{"compound": "InMnBiO5", "space_group": "Pbam, #55", "method": "Boltzmann equation in r2SCAN+U", "remark": "without scattering by spins", "ratio of the best direction's lattice thermal conductivity to the worst's at 300 K by the Boltzmann equation in r2SCAN+U": 2.04, "lattice thermal conductivity in its worst direction at 300 K by the Boltzmann equation in r2SCAN+U [W/(m K)]": 2.82, "mean lattice thermal conductivity in r2SCAN+U at 300 K [W/(m K)]": 3.99}
{"compound": "Co2(CO3)(OH)2", "space_group": "P21/c, #14", "method": "Boltzmann equation in r2SCAN+U", "remark": "without scattering by spins", "ratio of the best direction's lattice thermal conductivity to the worst's at 300 K by the Boltzmann equation in r2SCAN+U": 2.61, "lattice thermal conductivity in its worst direction at 300 K by the Boltzmann equation in r2SCAN+U [W/(m K)]": 2.85, "mean lattice thermal conductivity in r2SCAN+U at 300 K in grains of 50 nm [W/(m K)]": 3.1}
{"compound": "CaNiC2O6", "space_group": "R-3, #148", "method": "Boltzmann equation in r2SCAN+U", "remark": "without scattering by spins", "ratio of the best direction's lattice thermal conductivity to the worst's at 300 K by the Boltzmann equation in r2SCAN+U": 1.22, "lattice thermal conductivity in its worst direction at 300 K by the Boltzmann equation in r2SCAN+U [W/(m K)]": 6.05, "mean lattice thermal conductivity at 300 K by the Boltzmann equation in r2SCAN+U [W/(m K)]": 6.91, "mean lattice thermal conductivity in r2SCAN+U at 300 K in grains of 20 nm [W/(m K)]": 3.39}
{"compound": "Mn5O8", "space_group": "C2/m, #12", "method": "Boltzmann equation in r2SCAN+U", "remark": "without scattering by spins", "ratio of the best direction's lattice thermal conductivity to the worst's at 300 K by the Boltzmann equation in r2SCAN+U": 1.72, "lattice thermal conductivity in r2SCAN+U at 300 K in the worst direction [W/(m K)]": 9.59, "mean lattice thermal conductivity at 300 K by the Boltzmann equation in r2SCAN+U [W/(m K)]": 13.73}
{"compound": "triclinic WCuO4", "method": "Boltzmann equation in r2SCAN+U", "remark": "without scattering by spins", "ratio of the best direction's lattice thermal conductivity to the worst's at 300 K by the Boltzmann equation in r2SCAN+U": 3.24, "lattice thermal conductivity in its worst direction at 300 K by the Boltzmann equation in r2SCAN+U [W/(m K)]": 2.87, "mean lattice thermal conductivity in r2SCAN+U at 300 K [W/(m K)]": 6.43}
{"compound": "MnWO4", "space_group": "P2/c", "method": "Boltzmann equation in r2SCAN+U", "remark": "without scattering by spins", "ratio of the best direction's lattice thermal conductivity to the worst's at 300 K by the Boltzmann equation in r2SCAN+U": 2.14, "lattice thermal conductivity in its worst direction at 300 K by the Boltzmann equation in r2SCAN+U [W/(m K)]": 3.60, "mean lattice thermal conductivity at 300 K by the Boltzmann equation in r2SCAN+U [W/(m K)]": 5.44, "mean lattice thermal conductivity in r2SCAN+U at 300 K in grains of 50 nm [W/(m K)]": 3.6}
{"compound": "Fe2BeO4", "space_group": "Pnma, #62", "method": "Boltzmann equation in r2SCAN+U", "remark": "without scattering by spins", "ratio of the best direction's lattice thermal conductivity to the worst's at 300 K by the Boltzmann equation in r2SCAN+U": 1.55, "lattice thermal conductivity in r2SCAN+U at 300 K in the worst direction [W/(m K)]": 8.10, "mean lattice thermal conductivity at 300 K by the Boltzmann equation in r2SCAN+U [W/(m K)]": 10.71}
{"compound": "CrNaSi2O6", "space_group": "C2/c, #15", "method": "Boltzmann equation in r2SCAN+U", "remark": "without scattering by spins", "ratio of the best direction's lattice thermal conductivity to the worst's at 300 K by the Boltzmann equation in r2SCAN+U": 1.61, "lattice thermal conductivity in its worst direction at 300 K by the Boltzmann equation in r2SCAN+U [W/(m K)]": 7.61, "mean lattice thermal conductivity in r2SCAN+U at 300 K [W/(m K)]": 9.38}
{"compound": "Cu2Ca3O5", "space_group": "Immm, #71", "method": "Boltzmann equation in r2SCAN+U", "remark": "without scattering by spins", "ratio of the best direction's lattice thermal conductivity to the worst's at 300 K by the Boltzmann equation in r2SCAN+U": 1.45, "lattice thermal conductivity in its worst direction at 300 K by the Boltzmann equation in r2SCAN+U [W/(m K)]": 6.03, "mean lattice thermal conductivity at 300 K by the Boltzmann equation in r2SCAN+U [W/(m K)]": 7.42, "mean lattice thermal conductivity in r2SCAN+U at 300 K in grains of 20 nm [W/(m K)]": 4.44}
{"compound": "ZnNi2O4", "space_group": "I41/a", "method": "Boltzmann equation in r2SCAN+U", "remark": "without scattering by spins", "ratio of the best direction's lattice thermal conductivity to the worst's at 300 K by the Boltzmann equation in r2SCAN+U": 1.06, "lattice thermal conductivity in its worst direction at 300 K by the Boltzmann equation in r2SCAN+U [W/(m K)]": 21.54, "mean lattice thermal conductivity in r2SCAN+U at 300 K [W/(m K)]": 22.0}
{"compound": "Ni2NaIO6", "space_group": "R3, #146", "method": "Boltzmann equation in r2SCAN+U", "remark": "without scattering by spins", "ratio of the best direction's lattice thermal conductivity to the worst's at 300 K by the Boltzmann equation in r2SCAN+U": 1.17, "lattice thermal conductivity in its worst direction at 300 K by the Boltzmann equation in r2SCAN+U [W/(m K)]": 6.19, "mean lattice thermal conductivity in r2SCAN+U at 300 K [W/(m K)]": 6.90}
{"compound": "NiAs2O4", "space_group": "P42/mbc", "method": "Boltzmann equation in r2SCAN+U", "remark": "without scattering by spins", "ratio of the best direction's lattice thermal conductivity to the worst's at 300 K by the Boltzmann equation in r2SCAN+U": 1.83, "lattice thermal conductivity in its worst direction at 300 K by the Boltzmann equation in r2SCAN+U [W/(m K)]": 5.37, "mean lattice thermal conductivity at 300 K by the Boltzmann equation in r2SCAN+U [W/(m K)]": 6.86, "mean lattice thermal conductivity in r2SCAN+U at 300 K in grains of 20 nm [W/(m K)]": 2.77}
{"compound": "Pd3MnO6", "space_group": "Cmmm, #65", "method": "Boltzmann equation in r2SCAN+U", "remark": "without scattering by spins", "ratio of the best direction's lattice thermal conductivity to the worst's at 300 K by the Boltzmann equation in r2SCAN+U": 1.53, "lattice thermal conductivity in its worst direction at 300 K by the Boltzmann equation in r2SCAN+U [W/(m K)]": 18.60, "mean lattice thermal conductivity in r2SCAN+U at 300 K [W/(m K)]": 23.4}
{"compound": "CuCa2Sb2O8", "space_group": "C2/m, #12", "method": "Boltzmann equation in r2SCAN+U", "remark": "without scattering by spins", "ratio of the best direction's lattice thermal conductivity to the worst's at 300 K by the Boltzmann equation in r2SCAN+U": 2.00, "lattice thermal conductivity in its worst direction at 300 K by the Boltzmann equation in r2SCAN+U [W/(m K)]": 6.35, "mean lattice thermal conductivity in r2SCAN+U at 300 K [W/(m K)]": 9.22}
{"compound": "BaHo2NiO5", "space_group": "Immm", "method": "Boltzmann equation in r2SCAN+U", "remark": "without scattering by spins", "ratio of the best direction's lattice thermal conductivity to the worst's at 300 K by the Boltzmann equation in r2SCAN+U": 1.45, "lattice thermal conductivity in its worst direction at 300 K by the Boltzmann equation in r2SCAN+U [W/(m K)]": 2.78, "mean lattice thermal conductivity in r2SCAN+U at 300 K [W/(m K)]": 3.50}
{"compound": "CrAlZnO4", "space_group": "Imma, #74", "method": "Boltzmann equation in r2SCAN+U", "remark": "without scattering by spins", "ratio of the best direction's lattice thermal conductivity to the worst's at 300 K by the Boltzmann equation in r2SCAN+U": 1.12, "lattice thermal conductivity in its worst direction at 300 K by the Boltzmann equation in r2SCAN+U [W/(m K)]": 31.29, "mean lattice thermal conductivity in r2SCAN+U at 300 K [W/(m K)]": 33.73}
{"compound": "TiMn2O4", "space_group": "P4322, #95", "method": "Boltzmann equation in r2SCAN+U", "remark": "without scattering by spins", "ratio of the best direction's lattice thermal conductivity to the worst's at 300 K by the Boltzmann equation in r2SCAN+U": 1.05, "lattice thermal conductivity in its worst direction at 300 K by the Boltzmann equation in r2SCAN+U [W/(m K)]": 6.95, "mean lattice thermal conductivity at 300 K by the Boltzmann equation in r2SCAN+U [W/(m K)]": 7.07, "mean lattice thermal conductivity in r2SCAN+U at 300 K in grains of 50 nm [W/(m K)]": 3.1}
{"compound": "NiSb2O4", "space_group": "P42/mbc", "method": "Boltzmann equation in r2SCAN+U", "remark": "without scattering by spins", "ratio of the best direction's lattice thermal conductivity to the worst's at 300 K by the Boltzmann equation in r2SCAN+U": 1.43, "lattice thermal conductivity in r2SCAN+U at 300 K in the worst direction [W/(m K)]": 2.87, "mean lattice thermal conductivity at 300 K by the Boltzmann equation in r2SCAN+U [W/(m K)]": 3.29}
{"compound": "MoTaCa2O6", "space_group": "P21/m, #11", "method": "Boltzmann equation in r2SCAN+U", "remark": "without scattering by spins", "ratio of the best direction's lattice thermal conductivity to the worst's at 300 K by the Boltzmann equation in r2SCAN+U": 1.07, "lattice thermal conductivity in its worst direction at 300 K by the Boltzmann equation in r2SCAN+U [W/(m K)]": 5.21, "mean lattice thermal conductivity in r2SCAN+U at 300 K [W/(m K)]": 5.40}
{"compound": "Pt4V2O9", "space_group": "C2/c", "method": "Boltzmann equation in r2SCAN+U", "remark": "without scattering by spins", "ratio of the best direction's lattice thermal conductivity to the worst's at 300 K by the Boltzmann equation in r2SCAN+U": 1.66, "lattice thermal conductivity in its worst direction at 300 K by the Boltzmann equation in r2SCAN+U [W/(m K)]": 4.39, "mean lattice thermal conductivity at 300 K by the Boltzmann equation in r2SCAN+U [W/(m K)]": 5.69, "mean lattice thermal conductivity in r2SCAN+U at 300 K in grains of 20 nm [W/(m K)]": 2.18}
{"compound": "NiSO4", "space_group": "Cmcm, #63", "method": "Boltzmann equation in r2SCAN+U", "remark": "without scattering by spins", "ratio of the best direction's lattice thermal conductivity to the worst's at 300 K by the Boltzmann equation in r2SCAN+U": 1.40, "lattice thermal conductivity in its worst direction at 300 K by the Boltzmann equation in r2SCAN+U [W/(m K)]": 9.43, "mean lattice thermal conductivity in r2SCAN+U at 300 K [W/(m K)]": 10.7}
{"compound": "VRb2O3", "space_group": "Cmcm, #63", "method": "Boltzmann equation in r2SCAN+U", "remark": "without scattering by spins", "ratio of the best direction's lattice thermal conductivity to the worst's at 300 K by the Boltzmann equation in r2SCAN+U": 3.97, "lattice thermal conductivity in its worst direction at 300 K by the Boltzmann equation in r2SCAN+U [W/(m K)]": 1.47, "mean lattice thermal conductivity in r2SCAN+U at 300 K [W/(m K)]": 2.97}
{"compound": "TaMnO4", "space_group": "P-1, #2", "method": "Boltzmann equation in r2SCAN+U", "remark": "without scattering by spins", "ratio of the best direction's lattice thermal conductivity to the worst's at 300 K by the Boltzmann equation in r2SCAN+U": 2.00, "lattice thermal conductivity in its worst direction at 300 K by the Boltzmann equation in r2SCAN+U [W/(m K)]": 5.53, "mean lattice thermal conductivity at 300 K by the Boltzmann equation in r2SCAN+U [W/(m K)]": 8.50}
{"compound": "V2In2O7", "space_group": "C2/m, #12", "method": "Boltzmann equation in r2SCAN+U", "remark": "without scattering by spins", "ratio of the best direction's lattice thermal conductivity to the worst's at 300 K by the Boltzmann equation in r2SCAN+U": 1.08, "lattice thermal conductivity in r2SCAN+U at 300 K in the worst direction [W/(m K)]": 4.35, "mean lattice thermal conductivity at 300 K by the Boltzmann equation in r2SCAN+U [W/(m K)]": 4.49}
{"compound": "CrAuO4", "space_group": "P-1, #2", "method": "Boltzmann equation in r2SCAN+U", "remark": "without scattering by spins", "ratio of the best direction's lattice thermal conductivity to the worst's at 300 K by the Boltzmann equation in r2SCAN+U": 2.47, "lattice thermal conductivity in its worst direction at 300 K by the Boltzmann equation in r2SCAN+U [W/(m K)]": 6.13, "mean lattice thermal conductivity at 300 K by the Boltzmann equation in r2SCAN+U [W/(m K)]": 11.42}